Crystal	Space group	Case	Method	Remark	C_Q(¹⁷O) [MHz]	Integrated spin magnetization in the atom's Voronoi volume [electrons]
monoclinic HfO2	P21/c	Li on Hf's site, charge -2, spin 1/2, about C1 symmetry, nucleus: O with 2 Hf at 2.14 to 2.21 Å and 1 Li at 2.18 Å, with the most spin	r2SCAN on HSE06 geometries	this charge is never the stable one	-14.3	0.818